MACE-MPA-0 (machine-learned potential) run on InGaMgO4 in R3m, #160, (11-20) surface, 6.8 Å film finished: surface formation energy = 1.05 J/m2
HSE06@PBE run on GaAl2As2P in Cm, #8 finished: theoretical Eg^dir = 2.292 eV
GGA-PBEsol run on fluorite-type PtGa2 in Fm-3m, #225, (110) surface, 6.3 Å film finished: surface formation energy = 1.21 J/m2
r2SCAN meta-GGA run on NiSi in Pmmn, #59, (001) surface, 4.7 Å film finished: electron work function = 4.48 eV; vs experimental value: NiSi (Pnma): work function = 4.84 eV
GGA-PBE run on Li2ClBr in P4/mmm, #123, (110) surface, 16.0 Å film finished: electron affinity χ = 1.53 eV
rev-vdW-DF2 run on RuCoNiGe6 in Imm2, #44 finished: theoretical energy band gap = 0.00 eV
GGA-PBE run on Na7LiB4O10 in P1, #1 finished: calculated density = 2.421 g/cm³, average distance from each atom to its closest neighbor = 1.708 Å, a-axis length = 6.439 Å, b-axis lattice constant = 6.524 Å, c-axis length = 6.710 Å, average distance d_avg from Na to the 4 nearest atoms = 2.380 Å
rev-vdW-DF2 run on WMoSe2Te2 in P3m1 finished: a-axis length = 3.418 Å, c-axis length = 27.17 Å
r2SCAN meta-GGA run on InGaSb2 in P3m1 finished: mean atomic volume = 32.0 Å³ per atom
PW91 run on Zr2SiGe in P21/m, #11 finished: near-Fermi-level density of states (DOS, window half-width ≈ 0.2 eV) = 0.260 states/eV per atom
GGA-PBE run on Cd6Zn3HgSe2Te8 in C2, #5 (remark: doubtful: it relaxed to a cell whose proportions differ from the given one's by over 8%) finished: mh* (harmonic average over directions) = 0.111 mₑ, formation energy referenced to the I-4m2 phases of Cd3Hg2SeTe4 and Cd3Zn2SeTe4 = 0.638 meV/atom
PET-MAD-S 1.6+D3(BJ) (machine-learned potential) run on ScAgP2S6 in P-31c, #163, atomically thin sheet, 2 layers finished: cleavage energy Ecl = 0.33 J/m2